First-principles data

When the (331) surface of half-Heusler AsLiZn (space group F$\bar{4}$3m) is calculated with r2SCAN meta-GGA, the surface energy γ is 0.6 J/m^2. We ran r2SCAN+rVV10 on the (130) surface of orthorhombic Hg$_3$S$_2$Te (space group Imm2) and found that its surface energy γ is 0.3 J/m^2. When the (111) surface of LiPdBi (space group F-43m) is calculated with r2SCAN meta-GGA, the surface energy γ is 0.7 J/m^2. We ran r2SCAN meta-GGA on the (11-24) surface of LaRhTeO6 (space group P-31c) and found that its surface energy γ is 1.4 J/m^2.